Simulation summary

crystal	space group	case	method	result
ZrSe3	P21/m, #11	Se 3d core electrons, reference: 2H-NbSe2, in space group 194	r2SCAN	binding energy from the valence band top 53.69 eV; binding energy shift 0.59 eV; initial state part of the shift 0.10 eV; screening part of the shift 0.49 eV
ZnAlAsS	R3m, #160	Zn 2p core electrons, reference: zinc, in space group 194	r2SCAN	binding energy from the valence band top 1021.66 eV; binding energy shift -0.14 eV; initial state part of the shift -1.27 eV; screening part of the shift 1.13 eV
ZnInGaO4	R3m, #160	Zn 2p3/2 core electrons	HSE06	binding energy from the valence band top 1016.00 eV
perovskite GdScO3	-	O 1s core electrons, reference: IrO2, in space group 136	r2SCAN	binding energy from the valence band top 527.42 eV; binding energy shift -2.58 eV; initial state part of the shift -4.02 eV; screening part of the shift 1.44 eV